First-principles data

BiTaS4 (P2/m); PET-OMat-S (machine-learned potential) (remark: doubtful: it includes the strain energy of another functional's geometry); E_f -0.60 eV atom⁻¹
CdSb (P63/mmc); r²SCAN (remark: doubtful: it includes the strain energy of another functional's geometry); E_f 0.11 eV atom⁻¹ [experiment: CdSb (Pbca): formation enthalpy -14.4 kJ/mol (298 K)]
TaP (P-6m2); PET-OMAD-S (machine-learned potential); E_f -1.01 eV atom⁻¹
HfZrMoN3 (P-3m1); PBEsol; E_f -1.42 eV atom⁻¹